[LAK on r2SCAN geometries] amorphous form of InGaZnO4, Ga atom (neighbours O at 1.82, 1.82, 1.86 and 1.87 Å; nearest metal Zn at 3.05 Å; 2.47 Å from the defect) at interstitial H (charge +1; as a hydroxyl; nearest metals Ga at 2.5 Å, Zn at 2.5 Å, Zn at 2.5 Å, Zn at 2.6 Å and Ga at 3.0 Å) (remark: such values missed their lab check; a learned potential made the glass): C_Q(⁷¹Ga) = -17.8 MHz, EFG asymmetry parameter η = 0.08